First-principles data

Pb₂ZrBaO₇ (Imma) by LAK -> average electron effective mass 0.30 m_0
GeSnO2 (P4mm) by rev-vdW-DF2 -> average electron effective mass 0.28 m_0
In2GaYN4 (Pm) by DFT (LDA) -> average electron effective mass 0.11 m_0
AlYO3 (P3m1) by DFT-PBEsol -> average electron effective mass 0.38 m_0
Ti₂PbSrO₆ (Fm3̄m) by DFT-r2SCAN -> average electron effective mass 0.64 m_0
LaNbO4 (Cmmm) by DFT-r2SCAN -> average electron effective mass 0.77 m_0
Ta₂SrBa₃O₉ (P3̄m1) by GLLB-SC -> average electron effective mass 0.91 m_0
CaScBiTe2Se2 (P2/m) by DFT-PBE (remark: doubtful) -> average electron effective mass 0.46 m_0
HfSnSi2O8 (I-4m2) by DFT-PBEsol -> average electron effective mass 0.42 m_0
PZT 50/50 (Imm2), shear strain of +4.5% between the [010] and [001] directions by DFT-PBE -> average electron effective mass 1.05 m_0
ZnCdSSe (Pmm2), +0.8% (001) biaxial strain by GLLB-SC -> average electron effective mass 0.14 m_0
MgNa₂Se₂ (Ibam), +2.4% strain along [001], no Poisson relaxation by LAK -> average electron effective mass 0.26 m_0